tetragonal calcium chromate (CaCrO4) (space group I41/amd) (at p = 2.5 GPa) was studied in DFT-PBEsol, where its ΔV/V0 equals -2.940 %.

Within DFT-r2SCAN, tetragonal ordered Ge0.25Si0.75 (space group P-4m2) (at p = 2 GPa) is found to have a ΔV/V0 of -2.083 %.

Within DFT-r2SCAN, η-Ti3N2 (space group R-3m) (at p = 10 GPa) is found to have a ΔV/V0 of -4.064 %.

trigonal ordered Si0.5Ge0.5 (space group P3m1) (at p = 3 GPa) was studied in DFT-HSE06, where its ΔV/V0 equals -3.219 %.